Calculated properties

Task: estimate the HSE06 on r2SCAN geometries result for an In atom (bonded to 5 O; to 6 O without the defect; 2.80 Å from the defect) at an O vacancy holding two H (charge 0; as two H on metals; the missing O was bonded to 3 In and 1 Zn; nearest metals In at 2.2 Å, Zn at 2.2 Å, In at 2.3 Å, In at 2.5 Å and Ga at 3.2 Å) in amorphous indium gallium zinc oxide with an atomic ratio of In:Ga:Zn = 4:1:1 (remark: such values missed their lab check, which had only other elements; a learned potential made the glass).
Answer: quadrupole coupling constant C_Q of ¹¹⁵In 312 MHz

Q: What does r2SCAN+rVV10 give for one Kr atom in La2Si2O7 with an amorphous structure (at the bottleneck of one simulation cell, centered 1.67 Å from the nearest atom of the unperturbed glass, shortest guest–host contact Kr···O 2.85 Å) (remark: not checked against measurements; a learned potential made the glass; bonds of the glass change; a lower path may be missing; the top is approximate, as no saddle converged)?
A: The permeation activation energy EP (maximum along the most favorable pathway through the glass, measured from the free gas) is 3.20 eV, the percolation barrier for diffusion through the glass, measured from the deepest site is 2.11 eV and the zero-point vibrational energy correction to the permeation barrier height is 0.02 eV.

Q: What does DFT (PBEsol) give for the band of the Ga-N stretch of N bonded to three Ga and Hf (mixed with the antisymmetric Hf-N stretch of N bonded to three Ga and Hf; symmetric Ga-N stretch of N bonded to three Ga and Hf; the lower in wavenumber of 2 such; one mode per cell) at the reacting site after the step HfCl4 → HfCl3* + Cl* on bare GaN(10-10) surface with no adsorbates (A_cell = 1.0 nm²) (remark: the product may have lower forms)?
A: The bond length averaged over the stretching bonds is 2.011 Å.

Q: What does rev-vdW-DF2 give for *Al(CH3)2F → *Al(CH3)2 + *F over Pt(111) (remark: this method missed its lab check; a bond is so stretched that an adsorbate may be little more than its pieces; the barrier may be far too high, as the path may not begin at the reactant's lowest pose; a reactant or product has no intact minimum)?
A: The activation barrier relative to the adsorbed reactant is 1.65 eV.

Q: What does ωB97M-V/SMD//B3LYP-D4 give for the second transition state in the aqueous cleavage of the Si-O bond of Si(CH=CH2)(CH3)2-OSiH3 (a cluster model of a silylated oxide or low-k film) by HF2⁻ (3 further explicit waters, etchant at 1 mol/L, associative path; at this point: Si-O breaks and H transfer)?
A: The Si(central)–O(leaving) Wiberg index is 0.30, the partial charge on the central Si from IAO population analysis is 1.52 e and the IAO-derived partial atomic charge on the O being displaced is -0.92 e.

Task: estimate the hybrid DFT (HSE06) result for a pair made of Ge substituting for Si and H in an interstitial position in beta-Si3N4 (space group P63/m) (total magnetic moment 1 μB for q = -2 and 0 μB for q = -3, metastable configuration at q = -3) (remark: it has rearranged away from the named sites; one charge is never the lowest (negative U); the pair isn't bound at some charges).
Answer: configuration coordinate displacement ΔQ for the -2/-3 transition 2.19 amu^½ Å and largest atomic displacement between the -2 and -3 charge states 0.20 Å

Q: What does r2SCAN+rVV10 give for a bilayer of SnSSe (Se-Sn-S from the bottom) on SnS2 in AbC AbC stacking (sites lettered from the bottom, anions in capitals, strained to a common lattice) (remark: not checked against measurements)?
A: The vertical distance between the nearest atomic planes of adjacent layers is 3.123 Å, the electrostatic potential jump from the vacuum below to the vacuum above is -237.2 mV, the interlayer shear mode frequency in the rigid-layer approximation is 17.7 cm⁻¹, the wavenumber of the rigid-layer breathing mode is 29.9 cm⁻¹ and the Δne transferred from the lower to the upper layer is -2.29 ×10¹² cm⁻².

Task: estimate the hybrid DFT (HSE06) result for a pair made of the B vacancy and H in an interstitial position in cubic BN (charge +1, spin 3/2, about C3v symmetry, nucleus: N with 4 B at 1.56 to 1.57 Å, 2.41 Å from the atom with the most spin, mean of 6 alike) (remark: a state with opposed spins is lower; not HSE06's ground state).
Answer: p contribution to the site's PAW-sphere spin magnetisation 0.043 electrons